Calculated properties

## epitaxial Al0.25Ga0.75N on GaN(0001) with no misfit strain relaxation, N atom (bonded to 4 Ga at 1.91 to 1.97 Å; 2.4 Å from the defect's centre; 0.9 Å into the Al0.25Ga0.75N from the interface at the Ga face (0001) of GaN) at interstitial H (charge -1; 2.3 Å into the Al0.25Ga0.75N from the interface at the Ga face (0001) of GaN) in a stack
HSE06 ΔSCF results
remark: atoms' shifts narrowly missed their lab check; one small model of the interface; the alloy is an ordered stand-in; includes this model's interface dipole
N 1s binding energy minus its average over interior sites of the GaN without the defect: -0.73 eV

## the reactant complex of the gas-phase protolysis Sc(NH2)Br2 + NH3 → Sc(NH2)2Br + HBr, singlet
ωB97X-D3(BJ) results
r_H–Br (bond formed during the reaction): 3.25 Å
Mayer bond index of the H-Br bond that the reaction creates: 0.00

## a Ge dangling bond (backed by two Si and one Ge) with added Cl near the interface of SiO2 on relaxed Si0.25Ge0.75(001), 0.9 Å into the Si0.25Ge0.75 from interface 1
r2SCAN meta-GGA results
remark: one site in one model; the site was built around H, so may be tight; a lower structure may be missing; not checked against measurements
energy required to remove the Cl atom to a free neutral atom at fixed defect charge 0: 3.57 eV
Cl binding energy Eb (free-atom reference, EF at the Si0.25Ge0.75 VBM, positive = bound): 3.57 eV
E_bind(Cl) (isolated-atom reference, exothermic positive, EF at midgap of Si0.25Ge0.75): 3.35 eV
binding energy with respect to free atomic chlorine for a Fermi level at the Si0.25Ge0.75 conduction-band edge (positive means favourable): 3.11 eV

## gaseous Ce2(OtBu)8 in the saturated vapor over solid Ce2(OtBu)8, molecular crystal, space group P21/c, 2 formula units per primitive cell
r²SCAN+rVV10//rev-vdW-DF2 results
remark: the same calculation in rev-vdW-DF2 missed its lab check on differences between like compounds; melting and decomposition are ignored; a very soft mode may overstate the entropy and pressure
vapour-phase mole fraction at the temperature where the vapour pressure reaches 1 Torr: 0.00036

## slab of Ge(110) whose top-layer atoms are each capped with one F, etch step (*Ge)(*GeF)GeF2 + HF(g) → (*GeF)GeF3 + *GeH (HF breaking the Ge-Ge back bond; once the site has reacted with 1 F2), periodic slab with a lateral area of 1.36 nm²
rev-vdW-DF2//r²SCAN+rVV10 results
remark: not checked against measurements
adsorption energy of the pre-reaction complex (negative if exothermic): -0.38 eV
E_rxn (product minus isolated reactants): -0.32 eV
ΔE_rxn (separated reactants → product, best site found): -0.55 eV

## H atom transfer from adsorbed HCHO to the Si-terminated Mo5Si3(110) surface, leaving HCO*
rev-vdW-DF2 results
remark: not checked against measurements
reaction energy for separately adsorbed reactants and products: 0.27 eV

## wurtzite Al0.67Sc0.33N(0001) capacitor with short-circuited Pt(111) electrodes, 8 cation planes thick, ordered alloy with zigzag chains of the rarer cation, fcc Pt strained to fit the film, abrupt single-domain model, with 1 N removed and 1 O added for each outermost cation at its top interface, polarized away from the top interface, planes counted from the interface that the polarization points away from
r²SCAN+rVV10 results
remark: not checked against measurements
layer-projected DOS at the Fermi energy, cation layer 1: 0.018 per eV per cation
layer-projected DOS at the Fermi energy, cation layer 2: 0.0015 per eV per cation
layer-projected DOS at the Fermi energy, cation layer 3: 0.00026 per eV per cation
layer-projected DOS at the Fermi energy, cation layer 4: 5.2e-05 per eV per cation
layer-projected DOS at the Fermi energy, cation layer 5: 0.00031 per eV per cation
layer-projected DOS at the Fermi energy, cation layer 6: 0.00071 per eV per cation

## nitrogen in-diffusion at the ferromagnetic cobalt(0001) surface, initial state: most stable subsurface site down to 2.15 Å, final state: most stable site 2.15–4.3 Å deep, moving atom: the most weakly adsorbed of 5 N per cell (10.5 nm⁻²), others remain adsorbed
RPBE on rescaled rev-vdW-DF2 geometries results
remark: not checked against measurements; metastable, as a structure with another adatom moved lies lower
overall ΔE‡ (no ZPE correction): 1.21 eV